First-principles data

According to r²SCAN+rVV10, a freestanding HfO2 membrane with (111) faces and 4 cation layers, derived from the centrosymmetric Pbcn polymorph (Miller indices referred to a 4.9 × 5.7 × 5.2 Å cell, clean surface) (remark: not checked against measurements) has an energy of the crystal that it was cut from relative to the bulk monoclinic (P21/c) phase of 120.4 meV per cation.